r2SCAN+U predicts that Li₂HgNiF₆ (P2₁/c, #14) has a me* along b of 0.68 m_0, an electron effective mass me* at 10° from a of 0.69 m_0 and an electron effective mass along a direction 10° from the reciprocal axis c* of 0.76 m_0. DFT-r2SCAN gives AgOsF₆ (R-3, #148) a mn* parallel to the (001) plane of 17 m_0 and an electron effective mass along the c axis of 30 m_0.